Calculated properties

[r2SCAN0] tetragonal silver gallium disulfide, +2.4% biaxial strain in the (100) plane: optical absorption threshold at 10 per micron = 4.204 eV, reflectance (589 nm) = 16.59 %, refractive index at 589 nm = 2.375, imaginary refractive index (589 nm) = 0.000, refractive index at 193 nm = 2.784, imaginary refractive index (193 nm) = 1.029 [measured: unstrained AgGaS2 (chalcopyrite, I-42d): refractive index 2.32]
[PBEsol] IrCo3 in Imm2: calculated bandgap energy = 0.00 eV
[DD-PBE0] C16H8N2 in P-1, at 3 GPa: calculated bandgap energy = 2.57 eV
[rVV10] MoVS2Se2 in P-6m2: density of states N(E) averaged over approximately E_F ± 0.2 eV = 0.423 states/eV per atom, spin polarisation of the electronic states near the Fermi level = -50.61 %, modulus of rigidity (Hill average) = 28.87 GPa, aggregate Young's modulus Y (VRH) = 72.56 GPa, elastic constant C11 = 164.9 GPa, elastic constant C12 = 43.30 GPa